Compound & Symmetry & System & Functional & Remark & ΔH_f [eV/atom] & experiment \\
\hline
Mo3TiS8 & Imm2 & - & SevenNet-0 (machine-learned potential) & doubtful: it includes the strain energy of another functional's geometry & -0.94 & - \\
ordered GaTe0.25Se0.75 & P3m1 & - & rev-vdW-DF2 & - & -0.48 & - \\
scheelite-type WPbO4 & I41/a & - & PBE & doubtful: it includes the strain energy of another functional's geometry & -1.93 & formation enthalpy -268.1 kcal/mol (stolzite) \\
Ti2HfN3 & I4/mmm & - & PBE & - & -1.72 & - \\
GaKBr3 & R3c & - & PBE & - & -1.17 & - \\
beta-Sb2Te3 & C2/m & - & MACE-MPA-0 (machine-learned potential) & doubtful: it includes the strain energy of another functional's geometry & -0.08 & Sb2Te3 (rhombohedral, R-3m): formation enthalpy -56.5 kJ/mol, or -0.117 eV/atom (298 K) \\
Ti4S5Se3 & P3m1 & P3m1 order with 15% unlike pairs & PET-MAD-S 1.6 (machine-learned potential) & doubtful: it includes the strain energy of another functional's geometry & -1.27 & - \\
SnGe2SiO8 & C2/m & - & MACE-MPA-0 (machine-learned potential) & - & -2.00 & - \\
Ta3SbO10 & P4mm & - & PBEsol & - & -2.35 & - \\
B2NP & P-3m1 & - & PBEsol & - & 1.00 & - \\
Ca2GeO4 & P63mc & - & PBE & doubtful: it includes the strain energy of another functional's geometry & -2.27 & - \\
Ga2Al3As3Sb2 & R3m & - & PBEsol & - & -0.25 & - \\
VTiZr2Si4 & Pmm2 & - & r2SCAN & - & -0.52 & - \\
GeY2O4 & I4/mmm & - & PBEsol & - & -2.34 & - \\
SnPdY & F-43m & - & PBEsol & - & -0.89 & - \\
Sr2ZrNbO6 & P4/mmm & - & r2SCAN & doubtful: it includes the strain energy of another functional's geometry & -3.29 & - \\
InBSeF4 & F-43m & - & r2SCAN & - & -2.09 & - \\
NbDyS4 & I-4m2 & - & MACE-MPA-0 (machine-learned potential) & - & -1.16 & - \\
ordered Sn0.5Si0.5C & P3m1 & P3m1-ordered, unlike-pair fraction 38% & r²SCAN+rVV10 & doubtful: it includes the strain energy of another functional's geometry & 0.33 & - \\
Pt3CoSi4 & Pm & - & SevenNet-l3i5 (machine-learned potential) & - & -0.64 & - \\
Bi2FeAlO6 & R3 & - & r2SCAN & doubtful: it includes the strain energy of another functional's geometry & -1.91 & - \\
ordered In0.5Sc0.5N & P-4m2 & - & SCAN & - & -0.98 & - \\
Ti3Sr2BaO9 & Cmmm & - & r2SCAN & - & -3.48 & - \\
Cr2HfCN2 & P3m1 & - & PBE & - & -0.60 & - \\